Calculated properties

SrUO4 (space group R-3m), temperature: 300 | Boltzmann equation in r2SCAN | average κL at room temperature (BTE, r2SCAN) 8.38 W/(m K) | lowest directional κL at room temperature (r2SCAN) 8.27 W/(m K) | ratio of the largest to the smallest principal lattice thermal conductivity at room temperature calculated with r2SCAN 1.0 | r2SCAN average phonon linewidth-to-frequency ratio at room temperature 1.9 % | Wigner coherence term as a fraction of the total lattice thermal conductivity at room temperature (r2SCAN, Boltzmann transport) 3 %
rhombohedral LaGaO3 (space group R-3c), temperature: 300, grain: 20 | Boltzmann equation in r2SCAN | average κL at room temperature (BTE, r2SCAN) 3.50 W/(m K) | 300 K lattice thermal conductivity (LTC) in the lowest-κ direction from r2SCAN Boltzmann transport calculations 3.21 W/(m K) | max-to-min anisotropy ratio of the phonon thermal conductivity at room temperature from r²SCAN BTE calculations 1.28 | ⟨Γ/ω⟩ (phonon BTE, r2SCAN, 300 K) 3.8 % | Wigner coherence term as a fraction of the total lattice thermal conductivity at room temperature (r2SCAN, Boltzmann transport) 15 % | lattice thermal conductivity κL at room temperature with 20 nm grains (r2SCAN) 2.6 W/(m K)
NdCdOBr3 (space group P-3m1), temperature: 300 | Boltzmann equation in r2SCAN+rVV10 | average κL at room temperature (BTE, r2SCAN) 3.30 W/(m K) | 300 K lattice thermal conductivity (LTC) in the lowest-κ direction from r2SCAN Boltzmann transport calculations 0.40 W/(m K) | κL,max/κL,min (r2SCAN+vdW, 300 K) 11.9 | average frequency-normalised phonon broadening at room temperature from r2SCAN including dispersion interactions 2.8 % | Wigner coherence term as a fraction of the total lattice thermal conductivity at room temperature (r2SCAN, Boltzmann transport) 4 %
K2Zn3O4 (space group C2/c) | Boltzmann equation in r2SCAN | average κL at room temperature (BTE, r2SCAN) 2.66 W/(m K) | max-to-min anisotropy ratio of the phonon thermal conductivity at room temperature from r²SCAN BTE calculations 1.67 | 300 K lattice thermal conductivity (LTC) in the lowest-κ direction from r2SCAN Boltzmann transport calculations 2.12 W/(m K)
RbAgCdS2 (space group P21/c), temperature: 300 | Boltzmann equation in r2SCAN+rVV10 | average κL at room temperature (BTE, r2SCAN) 0.59 W/(m K) | 300 K lattice thermal conductivity (LTC) in the lowest-κ direction from r2SCAN Boltzmann transport calculations 0.56 W/(m K) | max-to-min anisotropy ratio of the phonon thermal conductivity at room temperature from r²SCAN BTE calculations 1.10 | average frequency-normalised phonon broadening at room temperature from r2SCAN including dispersion interactions 5.6 % | proportion of κ_lat due to interband phonon tunnelling at room temperature (r2SCAN with vdW interactions) 33 %
marcasite-type RuP2 (space group Pnnm) | Boltzmann equation in r2SCAN | average κL at room temperature (BTE, r2SCAN) 40.25 W/(m K)
LuYAl2O6 (space group Pmc21), temperature: 300, grain: 20 | Boltzmann equation in r2SCAN | average κL at room temperature (BTE, r2SCAN) 9.21 W/(m K) | 300 K lattice thermal conductivity (LTC) in the lowest-κ direction from r2SCAN Boltzmann transport calculations 8.74 W/(m K) | max-to-min anisotropy ratio of the phonon thermal conductivity at room temperature from r²SCAN BTE calculations 1.09 | ⟨Γ/ω⟩ (phonon BTE, r2SCAN, 300 K) 1.5 % | Wigner coherence term as a fraction of the total lattice thermal conductivity at room temperature (r2SCAN, Boltzmann transport) 6 % | lattice thermal conductivity κL at room temperature with 20 nm grains (r2SCAN) 3.2 W/(m K)
PuBr3-type NdBr3 | Boltzmann equation in r2SCAN+rVV10 | average κL at room temperature (BTE, r2SCAN) 2.06 W/(m K) | 300 K lattice thermal conductivity (LTC) in the lowest-κ direction from r2SCAN Boltzmann transport calculations 0.67 W/(m K) | Wigner coherence term as a fraction of the total lattice thermal conductivity at room temperature (r2SCAN, Boltzmann transport) 5 % | average frequency-normalised phonon broadening at room temperature from r2SCAN including dispersion interactions 2.3 % | κL,max/κL,min (r2SCAN+vdW, 300 K) 4.6